DFT results

Ta2NbSbO10 [Pm], +2% uniaxial strain along [100] by HSE06@PBE → calculated E_g 2.6 eV